Simulation summary

CrI₃ (chromium(III) iodide) (Pm3̄m, #221) by optB86b-vdW+U → calculated energy band gap 0.00 eV [measured: CrI3 (phase not stated): optical gap = 1.3 eV (single crystal, 1.5 K, absorption edge, in saturating magnetic field, optical absorption)]
TiFeGa (I4mm, #107), constrained to the VFeGa lattice by HSE06 hybrid DFT → calculated energy band gap 0.00 eV
Ti₆In₂N (P3̄m1, #164) by DFT-LDA → calculated energy band gap 0.00 eV
Pt2Si (P-62m), +4.5% shear strain between [1-100] and [11-20] by LAK → calculated energy band gap 0.00 eV
CuAg₄ (Immm, #71) by optPBE-vdW → calculated energy band gap 0.00 eV
MnCr₂SiSe₆ (R3, #146), (0001) in-plane biaxial strain of -1% by DFT-LDA → calculated energy band gap 0.00 eV
MoRu₃ (Pmm2, #25), +2% uniaxial deformation along [010], cell otherwise fixed by DFT-LDA → calculated energy band gap 0.00 eV
C₄H₆N₄O₃S₂ (P1̄, #2) by HSEsol → calculated energy band gap 4.39 eV